DFT results

* clean monoclinic HfO$_{2}$($\bar{1}$11) surface, band of the C-H stretch of CH3 bonded to N (the 3rd highest in wavenumber of 3 such; one mode per cell) at the reacting site after the step SiMe3(NMe2) → SiMe3* + NMe2*, cell covering 1.3 square nanometres: DFT (PBEsol) (remark: such values missed their lab check in r2SCAN+rVV10; the product may have lower forms) harm. freq. 2671 cm⁻¹
* α-cristobalite SiO$_{2}$(101) with a single-silanol density of 4.9 nm⁻², band of the wag of NH2 bonded to Hf (mixed with the Hf-N stretch of NH2 bonded to Hf; one mode per cell) at the reacting site after the step O-HfCl3* + NH3 → O-HfCl2(NH2)* + HCl (earlier: HfCl4 binds at O-H and loses Cl as HCl), cell covering 1.6 square nanometres: rev-vdW-DF2 (remark: such values missed their lab check in r2SCAN+rVV10; the product may have lower forms; less sure, as it couples to atoms that were held) harm. freq. 520 cm⁻¹